Computed values

(0001) surface of β-Si$_{3}$N$_{4}$ terminated by NH$_{2}$ (6.0 nm⁻²) and NH (6.0 nm⁻²), etch step (*N)2SiF2 + COF2(g) → (*N)SiF3 + *N(COF) (COF2 breaking the Si-N back bond; once the site has reacted with 1 HF; the site also has a dative bond to *NH2), lateral cell size: 1.50 nm² by HSE06-D3(BJ)//r2SCAN+rVV10 (remark: not checked against measurements) → E$_{ads}$ of the reactant (negative if bound) -0.40 eV, energy change on forming the product from the separated reactants 0.14 eV
α-cristobalite SiO2(101) with 4.9 single silanols per nm², etch step (*O)3Si(CH3) + H2O(g) → (*O)3Si(OH) + CH4(g) (H2O replacing CH3), 1.63 nm² cell by HSE06-D3(BJ)//r2SCAN+rVV10 (remark: not checked against measurements) → E$_{ads}$ of the reactant (negative if bound) -0.71 eV, ΔE$_{rxn}$ with reactants and products at infinite separation -1.07 eV, adsorbed product complex energy with respect to the isolated reactants -1.24 eV, desorption energy of the gas-phase product 0.17 eV
clean Si(001)-2x1 surface whose first and second atomic layers are Ge, reaction Si2H6(g) → Si2H5* + H* (dissociative adsorption) at the two atoms of one dimer (bare Ge and bare Ge), 2.36 nm² simulation cell by rev-vdW-DF2//r2SCAN+rVV10 (remark: not checked against measurements) → reactant adsorption energy (negative if bound) -0.47 eV, E(product) − E(separated reactants) -1.38 eV
clean Si(001)-(2×1) under −1.5% biaxial strain, reaction SiH4(g) → SiH3* + H* (dissociative adsorption) at the two atoms of one dimer (bare Si and bare Si), 2.29 nm² simulation cell by RPBE//r2SCAN+rVV10 (remark: not checked against measurements) → reactant adsorption energy (negative if bound) 0.01 eV, E(product) − E(separated reactants) -1.65 eV
pristine monoclinic HfO$_{2}$(001), etch step *HfCl + HCl(g) → *HfCl-Cl + H (on 1 O) (HCl splitting its H-Cl bond; once the site has reacted with 1 HCl), in-plane supercell area: 1.06 nm2 by HSE06-D3(BJ)//r2SCAN+rVV10 (remark: not checked against measurements; the surface is metastable, as it has a lower form) → reactant adsorption energy before reaction (negative means binding) -0.31 eV, energy of the product relative to the separated reactants -1.13 eV
2×1 reconstruction of the clean Si(001) surface, reaction SiH2Cl2(g) → SiHCl2* + H* (dissociative adsorption; SiHCl2 goes to the As atom and H to the Si atom) at the two atoms of one dimer (bare Si and bare As), 2.36 nm² simulation cell by r2SCAN+rVV10 (remark: not checked against measurements) → reactant adsorption energy (negative if bound) -0.46 eV, E(product) − E(separated reactants) -1.25 eV
2×2 Ga adatom structure of clean GaN(000$\bar{1}$), reaction GaCl3(g) → GaCl2* + Cl* (dissociative adsorption; GaCl2 goes to the N rest atom and Cl to the Ga adatom) at an adatom and the nearest rest atom (bare Ga and bare N), 1.05 nm² simulation cell by r2SCAN+rVV10 (remark: not checked against measurements) → reactant adsorption energy (negative if bound) -4.42 eV, E(product) − E(separated reactants) -4.54 eV
H-precovered 4H-SiC(0001) surface with bilayer steps, bare only where the reaction needs open sites, reaction SiH2(g) + CH3* → CH2(SiH3)* (insertion in a surface bond) at a surface C atom at a step's edge, C-H at a neighbouring site, 2.62 nm² periodic surface cell by rev-vdW-DF2//r2SCAN+rVV10 (remark: not checked against measurements; a structure isn't fully relaxed) → reactant adsorption energy (negative if bound) -0.73 eV, E(product) − E(separated reactants) -2.22 eV
pristine monoclinic WO$_{3}$(001), ligand transfer O* + Hhfac → O-H* + hfac*, which hands hfac to a top W atom (originally bonded to 5 O), in-plane supercell area: 1.08 nm2 by ωB97M-V//r2SCAN+rVV10 (remark: not checked against measurements) → reactant adsorption energy before reaction (negative means binding) -1.04 eV
amorphous InGaZnO$_{4}$ surface bearing 6.9 OH groups per nm², reaction O-AlMe(OiPr)* + H2O → O-Al(OH)(OiPr)* + CH4 (co-reactant's ligand exchange; following O-H* + AlMe2(OiPr) → O-AlMe(OiPr)* + CH4; the grafted Al is bonded to two O of the surface), 1.16 nm² simulation cell by HSE06-D3(BJ)//r2SCAN+rVV10 (remark: not checked against measurements; one patch of a glass that a learned potential made) → reactant adsorption energy (negative if bound) -0.85 eV, energy of the separated products relative to the separated reactants -1.33 eV, product-complex energy relative to the separated reactants (products adsorbed, not yet desorbed) -1.50 eV, desorption energy of the gaseous product 0.16 eV
clean α-Al$_{2}$O$_{3}$(0001) surface, ligand transfer O* + NbF5 → O-NbF4* + F*, which hands F to a top Al atom (originally bonded to 3 O), in-plane supercell area: 1.37 nm2 by ωB97M-V//r2SCAN+rVV10 (remark: not checked against measurements) → reactant adsorption energy before reaction (negative means binding) -4.40 eV, energy of the product relative to the separated reactants -4.44 eV
InN(10$\bar{1}$0) surface without adsorbates, reaction NH3(g) → NH2* + H* (dissociative adsorption; NH2 goes to the In atom and H to the N atom) at two bonded surface atoms (bare In and bare N), 1.61 nm² simulation cell by RPBE//r2SCAN+rVV10 (remark: not checked against measurements) → reactant adsorption energy (negative if bound) -0.90 eV, E(product) − E(separated reactants) -1.67 eV
otherwise hydrogen-terminated Ge(110) surface, reaction SbH3(g) → SbH2* + H* (dissociative adsorption) at two bonded surface atoms (bare Ge and bare Ge), 1.36 nm² simulation cell by HSE06-D3(BJ)//r2SCAN+rVV10 with a ωB97M-V cluster correction (remark: not checked against measurements) → reactant adsorption energy (negative if bound) -0.81 eV, E(product) − E(separated reactants) -2.22 eV
bare rutile SnO2(110), ligand transfer O* + SOCl2 → O-SOCl* + Cl*, which hands Cl to a top Sn atom (originally bonded to 5 O), 1.29 nm² cell by rev-vdW-DF2//r2SCAN+rVV10 (remark: not checked against measurements; sensitive to the slab's thickness) → reactant adsorption energy before reaction (negative means binding) -0.87 eV, energy of the product relative to the separated reactants -2.34 eV
m-ZrO$_{2}$($\bar{1}$11) surface hydroxylated with 4.5 bridge-bonded OH per nm², reaction O-Zr(NEtMe)3* + H2O → O-Zr(NEtMe)2(OH)* + HNEtMe (co-reactant's ligand exchange; following O-H* + Zr(NEtMe)4 → O-Zr(NEtMe)3* + HNEtMe; the grafted Zr is bonded to two O of the surface), 1.33 nm² simulation cell by r2SCAN+rVV10 (remark: not checked against measurements) → reactant adsorption energy (negative if bound) -1.21 eV, energy of the separated products relative to the separated reactants -0.71 eV, reaction energy at the most stable site found, from separated reactants to separated products -0.86 eV, product-complex energy relative to the separated reactants (products adsorbed, not yet desorbed) -0.91 eV, desorption energy of the gaseous product 0.20 eV
unpassivated GaAs(110) surface, reaction Hf(NMe2)4 → Hf(NMe2)3* + NMe2* (dissociative adsorption), 1.35 nm² simulation cell by HSE06-D3(BJ)//r2SCAN+rVV10 (remark: not checked against measurements) → reactant adsorption energy (negative if bound) -2.27 eV, E(product) − E(separated reactants) -1.53 eV, energy change from the separated reactants to the product, at the best site located -1.99 eV